According to r²SCAN+rVV10, the band of the Hf-Cl stretch of Cl bonded to Hf (the lower in wavenumber of 2 such; one mode per cell) at the reacting site after the step O-HfCl3* + N2H4 → O-HfCl2(NHNH2)* + HCl (earlier: HfCl4 binds at O-H and loses Cl as HCl) on OH-terminated α-cristobalite SiO2(101) with 4.9 single Si-OH groups per nm² (A_cell = 1.6 nm²) (remark: the product may have lower forms; less sure, as it couples to atoms that were held) has a fraction of the band's vibrational character from the assigned motion of 78 %.